{"compound": "α-AlF3(01-12) at its fivefold site", "system": "reaction Al* + 3 F* + 3 Zn(C2H5)2(g) → Al vacancy + Al(C2H5)3(g) + 3 ZnF(C2H5)(g) at a top Al atom (originally bonded to 5 F), 1.92 nm² cell", "method": "r2SCAN+rVV10", "remark": "this method missed its lab check on which materials etch", "overall reaction energy per atom removed [eV]": 8.01}
{"compound": "bulk crystalline HfF4", "space_group": "C2/c", "system": "etch reaction HfF4(s) + 2 Hacac(g) → HfF2(acac)2(g) + 2 HF(g)", "method": "r2SCAN+rVV10", "overall reaction energy per atom removed [eV]": 2.15}
{"compound": "amorphous HfF4", "system": "reaction Hf* + 4 F* + CH4(g) → Hf vacancy + HfF3(CH3)(g) + HF(g) at a top Hf atom (originally bonded to 6 F), 1.39 nm² surface cell", "method": "HSE06-D3(BJ)//r2SCAN+rVV10", "remark": "r2SCAN+rVV10 missed its lab check on which materials etch; one site of one small amorphous model", "overall reaction energy per atom removed [eV]": 4.87}
{"compound": "amorphous Al2O3 surface with an F coverage of 7.2 nm⁻²", "system": "reaction Al* + 3 F* + CH3OH(g) → Al vacancy + AlF2(OCH3)(g) + HF(g) at a top Al atom (originally bonded to 2 O and 2 F), 1.11 nm² surface cell", "method": "rev-vdW-DF2//r2SCAN+rVV10", "remark": "r2SCAN+rVV10 missed its lab check on which materials etch; one patch of a glass that a learned potential made; the surface is metastable, as it has a lower form", "overall reaction energy per atom removed [eV]": 3.22}
{"compound": "amorphous HfO2 with 6.7 F per nm²", "system": "reaction Hf* + 4 F* + SiH4(g) → Hf vacancy + HfHF3(g) + SiH3F(g) at a top Hf atom (originally bonded to 5 F and 1 O), 1.19 nm² cell", "method": "HSE06-D3(BJ)//r2SCAN+rVV10", "remark": "r2SCAN+rVV10 missed its lab check on which materials etch; one patch of a glass that a learned potential made; the surface is metastable, as it has a lower form", "overall reaction energy per atom removed [eV]": 4.94}
{"compound": "(100) crystal plane of beta-phase ZrF4, as a surface", "system": "reaction Zr* + 4 F* + Htfac(g) → Zr vacancy + ZrF3(tfac)(g) + HF(g) (tfac = trifluoroacetylacetonate) at a top Zr atom (originally bonded to 6 F), 1.54 nm² surface cell", "method": "r2SCAN+rVV10", "remark": "this method missed its lab check on which materials etch", "overall reaction energy per atom removed [eV]": 3.33}
{"compound": "InF3(01-12) facet", "system": "reaction In* + 3 F* + 2 Si(CH3)3(OCH3)(g) → In vacancy + InF(OCH3)2(g) + 2 SiF(CH3)3(g) at a top In atom (originally bonded to 6 F), 1.17 nm² surface cell", "method": "RPBE//r2SCAN+rVV10", "remark": "r2SCAN+rVV10 missed its lab check on which materials etch", "overall reaction energy per atom removed [eV]": 2.80}
{"compound": "fluorine-terminated m-HfO2(-111) with a F surface density of 18.3 nm⁻²", "system": "reaction Hf* + 4 F* + 2 CH3OH(g) → Hf vacancy + HfF2(OCH3)2(g) + 2 HF(g) at a top Hf atom (originally bonded to already come out onto the surface, 6.3 Å from its site, and has 6 F), for a reconstructed variant of the surface, lateral cell area 1.31 nm²", "method": "r2SCAN+rVV10", "remark": "this method missed its lab check on which materials etch; the surface has many rebuilt forms, and lower ones may exist; the surface is metastable, as it has a lower form", "overall reaction energy per atom removed [eV]": 3.66}